Simulation summary

When the reaction O-H* + Ru(EtCp)(NC4H4) → O-Ru(EtCp)* + pyrrole (Ru(EtCp)(NC4H4) = (ethylcyclopentadienyl)(pyrrolyl)ruthenium) on methyl-terminated amorphous SiO₂ with residual OH (2.8 Si-CH₃ and 1.4 OH per nm²), a model of SiOCH (1.45 nm² of surface per supercell) is calculated with r2SCAN+rVV10 (remark: not checked against measurements; one patch of a glass that a learned potential made; the slab may have a lower form), the E(adsorbed products) − E(separated reactants) is -0.23 eV, the reaction energy to the fully separated products, referenced to the separated reactants is 1.07 eV and the ΔE_des (gaseous product) is 1.31 eV.

We ran r²SCAN on the 11 O atoms (those within 4 Å of the defect) at an O vacancy (charge +2; the missing O was bonded to 2 Ga and 3 Zn; nearest metals Zn at 2.1 Å, Ga at 2.2 Å, Zn at 2.4 Å, Zn at 2.4 Å and Ga at 2.8 Å) in low-density a-InGaZnO₄ model with ρ = 5.53 g·cm⁻³ (remark: not checked against measurements; a learned potential made the glass; includes a lasting rearrangement of the glass; without the cell's charged background, about 0.2 eV higher per unit of positive charge) and found that its site-averaged initial-state O 1s CLBE shift relative to the same sites without the defect is 0.12 eV.

We ran harmonic transition-state theory on optB88-vdW//rev-vdW-DF2 on RuH(PF₃)₃(ads) → RuH(PF₃)₂(ads) + PF₃(ads) on RuAl(100) with Al termination (remark: the same calculation in rev-vdW-DF2 missed its lab check on barriers; an adsorbate has partly split; only an estimate, as no saddle converged) and found that its log10 of the reverse rate constant in s⁻¹ at 300 °C, per site at unit coverages is -3.4.

We ran ωB97M-V//r2SCAN+rVV10 on hexafluoroacetylacetone (enol) adsorbed on amorphous Si3N4 with 4.3 NH2 and 4.3 NH per nm² (coverage 0.86 per nm², reacted: split into C5HO2F6 (unbound) and H (on N), 1 O-H bond opened) (remark: not checked against measurements; one small patch, and a learned potential made the glass; the surface is metastable, as it has a lower form; other products may be lower) and found that its reactive adsorption energy E_ads vs. gas-phase adsorbate (more negative = stronger binding) is -1.45 eV.

We ran r²SCAN on an O atom (bonded to 3 Ga; 3.30 Å from the defect) at an O vacancy holding two H (charge +2; as one H on metal and a hydroxyl; the missing O was bonded to 3 Ga; nearest metals Ga at 1.6 Å, Ga at 2.0 Å, Ga at 2.3 Å, Zn at 3.1 Å and Ga at 3.2 Å) in a-Ga-Zn-O (cation ratio Ga:Zn = 2:1) (remark: such values missed their lab check; a learned potential made the glass) and found that its C_Q(¹⁷O) is 4.50 MHz and its ηQ is 0.74.

We ran ωB97M-V/SMD//B3LYP-D4 with 12 explicit outer waters plus a DLPNO-CCSD(T) correction found without them on the formation of [Al(C₂H₃O₂)₃(H₂O)₃] from [Al(C₂H₃O₂)₂(H₂O)₄]⁺ and C₂H₃O₂⁻ in aqueous solution with loss of H₂O (ligand, in any protonation state: acetate) (remark: the same calculation in ωB97M-V/SMD missed its lab check; the method's mean absolute error on like measurements is 2.3 log units) and found that its log stability constant (log₁₀ K) at 25 °C is 0.0.

We ran r2SCAN+rVV10 on the reaction Hf(NMe2)4 → C8H23HfN4* + H* (by C-H scission; Hf(NMe2)4 = tetrakis(dimethylamido)hafnium) at a full inhibitor layer of ethanol (bound by EtOH → C2H5O* + ½ H2; 5.9 per nm²) on pristine Mo(110) (1.54 nm² of surface per supercell) (remark: an unconfirmed saddle) and found that its reacting C-H distance at the transition state is 1.64 Å, its reacting H-Mo distance at the transition state is 1.81 Å and its reacting C-Mo distance at the transition state is 2.30 Å.

When an O atom (neighbours Zn at 1.92 Å (which has 4 O), Zn at 1.97 Å (4 O), Zn at 1.98 Å (4 O), Zn at 1.99 Å (4 O)) in amorphous oxide with a metal composition of In:Ga:Zn = 1:1:4 (defect-free, melt-quenched sample 2, broadened by 1 eV, energy scale aligned to the experimental peak of ZnO) is calculated with r2SCAN with a full core hole (remark: not checked against measurements; a learned potential made the glass), the O K-edge XANES peak height (absolute cross section, peak 1 of 3) is 1.19 Mb, the X-ray absorption cross-section σ at the 2nd of 3 O K-edge peaks is 0.73 Mb and the O K-edge XAS peak height (absolute cross section, 3rd of 3 peaks) is 0.49 Mb.

When off-center substitutional Cl at the Co site in CoSi (cobalt monosilicide) (No. 198) is calculated with RPBE (remark: not checked against measurements), the formation energy relative to the most stable Cl site in the extreme Co-rich limit, where a native defect has zero formation energy is 3.42 eV, the formation energy relative to the most stable Cl site in the extreme Si-rich limit, where a native defect has zero formation energy is 0.00 eV and the formation energy relative to the most stable Cl site, at the midpoint of the chemical potential range is 1.70 eV.

We ran HSE06//r2SCAN+rVV10 on the reaction Cl(surface) + 1/2 F2(g) → F(surface) + 1/2 Cl2(g) on (2×1)-reconstructed Si(100) with one Cl on every dimer atom after Cl→F exchange of 3.4 per nm² (periodic surface cell, 1.18 nm² in area) (remark: r2SCAN+rVV10 missed its lab check on metals) and found that its coverage-averaged reaction energy, 0 → this coverage is -2.13 eV.

We ran r²SCAN on Mn segregant at the Σ11 (332)[11̄0] STGB in fcc Cu (solute concentration at the boundary of 1 atom/1.20 nm²) (remark: this method missed its lab check) and found that its segregation energy at the most stable site, relative to a substitutional site in bulk Cu (negative = favorable segregation) is -0.25 eV.

We ran r²SCAN on a free-standing (111) slab, 1.13 nm thick, of Al1 Pt1 (No. 198) (16-atomic-layer slab, asymmetrically terminated, top ending in Pt and truncated 0.87 Å above the next Al layer, 300 K, J ∥ [12̄1]) (remark: not checked against measurements) and found that its ballistic conductance per width G/W at -0.2 eV relative to the Fermi level is 3.55 G₀/nm, its ballistic conductance per width G/W at -0.1 eV relative to the Fermi level is 3.15 G₀/nm, its ballistic conductance per width G/W at +0.1 eV relative to the Fermi level is 3.65 G₀/nm and its ballistic conductance per width G/W at +0.2 eV relative to the Fermi level is 3.08 G₀/nm.